First-principles data

According to r2SCAN meta-GGA, Y3CoAl3Sn2 (P-62m, No. 189) has a resistivity × MFP, worst axis of 30.6 ×10⁻¹⁶ Ω m².

At the r2SCAN meta-GGA level, FeGa2S4 (I-4, No. 82) shows a Ga–S nearest-neighbor distance of 2.28 Å and a Fe–S nearest-neighbor distance of 2.34 Å.

At the r2SCAN shifted to the HSE06 gap level, SnGeF6 (C2/m, No. 12) shows a refractive index n for 589 nm light polarised at 27° to the c axis of 1.67, a refractive index n_b at 589 nm of 1.69 and an index of refraction at 589 nm along a principal axis tilted 46° from a of 1.71.

According to r2SCAN meta-GGA, ScPdPt2 (P4/mmm, No. 123) has a real part of the dielectric function at 633 nm of 24 and an optical dielectric constant (imaginary part, 633 nm) of 30.

According to r2SCAN meta-GGA, the 237Np Mössbauer spectrum of LiNpBr5 (C2/c, No. 15) has a δ(Np) relative to NpAl2 of 0.00 mm/s.

According to r2SCAN+rVV10, C18H18N4O6 (P1, No. 1) has a 2p orbital population per C atom (occupied states) of 2.7, a mean energy of the filled carbon 2p states measured from the valence band edge of -5.05 eV, a 1s orbital population per H atom (occupied states) of 0.7, a mean energy of the filled hydrogen 1s states measured from the valence band edge of -5.93 eV, a 2p orbital population per O atom (occupied states) of 4.5 and a mean energy of the filled oxygen 2p states measured from the valence band edge of -3.89 eV.

According to r2SCAN+U, MgCoSn2V3(PO4)6 (P1, No. 1) has an E_VBM − E_VBM(opposite spin) of 1.15 eV and an opposite-spin conduction band edge above the CBM of 1.00 eV.

According to HSE06 hybrid DFT, Na2TaPN4 (I-4, No. 82) has a theoretical VBM–CBM gap of 4.10 eV.

At the r2SCAN+rVV10 shifted to the HSE06 gap level, Cs2SnOS2 (C2/m, No. 12) shows a direct absorption edge (α = 1 μm⁻¹) of 3.72 eV, a theoretical offset of the absorption onset above the band gap of 0.22 eV, a direct absorption edge (α = 10 μm⁻¹) of 4.38 eV, a direct-transition absorption coefficient α(589 nm) of 0.00 per μm and an ideal solar cell efficiency η (thickness L = 0.5 μm, direct absorption) of 0.5 %.

At the r2SCAN meta-GGA level, CsSrRhO3 (C2/m, No. 12) shows a magnetic moment of 0.00 μB/atom.

According to r2SCAN meta-GGA, CrPt9Zn2 (P4/mmm, No. 123) (remark: metallic, and in good metals electrons carry most of the heat) has a ratio of bulk to shear moduli (K/G) of 2.74, a compressional wave velocity of 4.39 km/s, a v_t of 2.17 km/s, an average sound velocity of 2.44 km/s, a Debye temperature θ_D of 296 K and a minimum lattice thermal conductivity of 0.81 W/mK.

According to r2SCAN+rVV10 shifted to the HSE06 gap, PaP2O6F2 (P-3m1, No. 164) has a refractive index n (λ → ∞) of 1.61, an ε_∞ of 2.60, a refractive index at 589 nm of 1.63, a long-wavelength refractive-index anisotropy of 0.061, a refractive-index anisotropy at 589 nm of 0.063 and an Abbe number of 66.

At the r2SCAN meta-GGA level, GeOSe (P-4) shows a m_e* in the ab plane of 0.39 m0 and an electron effective mass along the c axis of 0.44 m0.

According to r2SCAN meta-GGA, W2Co9Ni (P4/mmm) has a C11 of 367 GPa, a C12 of 196 GPa, a C13 of 210 GPa, a C33 of 362 GPa, a C44 of 183 GPa and a C66 of 170 GPa.

At the HSE06 hybrid DFT level, AgCrHfSe4 (Imma, No. 74) shows a theoretical E_g (direct) of 1.18 eV and a theoretical energy gap including spin-orbit interaction of 1.07 eV.

At the r2SCAN meta-GGA level, LaIr2Al5 (Immm, No. 71) shows a R(450 nm) of 52 %, a R(550 nm) of 51 %, a R(633 nm) of 55 % and a R(650 nm) of 57 %.

At the r2SCAN meta-GGA level, LaHfNbIr2 (I-4m2, No. 119) shows a resistivity × MFP, worst axis of 34.2 ×10⁻¹⁶ Ω m².

At the r2SCAN+rVV10 level, Cs3Hg2CdCl9 (P-3m1, No. 164) shows an electron band mass of 0.20 m0.

According to r2SCAN meta-GGA, YGa2 (Imma) has an electronic density of states at the Fermi level N(E_F) of 0.48 per eV per atom.

According to HSE06 hybrid DFT, Rb2Ga2O(PO4)2 (P-1, No. 2) has a theoretical E_g (direct) of 6.12 eV and a theoretical energy gap including spin-orbit interaction of 5.96 eV.

At the r2SCAN meta-GGA level, Sr2Ca(AsO4)2 (R-3m, No. 166) shows an electron effective mass for density of states calculations of 0.43 m0, a CB effective density of states at 300 K of 7.1e+18 per cm³, a ΔE to next CB of 1.07 eV, an effective mass (holes) of 3.6 m0, a hole density-of-states effective mass of 6.4 m0 and an effective density of states in the valence band at 300 K of 4.1e+20 per cm³.

According to r2SCAN meta-GGA, Na2Cd2TeO6 (C2/m, No. 12) has a 2p orbital population per O atom (occupied states) of 5.2 and a mean energy of the filled oxygen 2p states measured from the valence band edge of -2.27 eV.

At the r2SCAN meta-GGA level, Y2Pt5Ga (I4mm, No. 107) shows a formation energy per atom of -1.02 eV per atom.

According to r2SCAN meta-GGA, Y2Co3IrP4 (P-4m2, No. 115) has an Y 4d projected DOS at the Fermi level (states/eV per Y atom) of 0.30, a Co 3d projected DOS at the Fermi level (states/eV per Co atom) of 0.36, an Ir 5d projected DOS at the Fermi level (states/eV per Ir atom) of 0.29 and a P 3p projected DOS at the Fermi level (states/eV per P atom) of 0.15.